First-principles data

formula	system	method	remark	distance from the Nb solute to the nearest O atom [Å]	distance from the Nb solute to the nearest Mo atom [Å]	distance from the Nb solute to the nearest Si atom [Å]	atoms-in-molecules (AIM) charge of the Nb solute atom [e]	V_Vor(Nb solute) [Å^3]
Nb segregant at the O-terminated Mo(110)/SiO2(0001) coincidence interface (SiO2 as α-quartz)	most favorable segregation site, 1 solute per 1.19 nm², supercell with 17:6 surface cells, rotation angle 4.7°, in-plane strains in SiO2 of -0.9% and -4.3%	r²SCAN	an idealized interface, with no sites tried inside the SiO2; the partner has distorted	2.23	2.70	2.90	1.15	14.6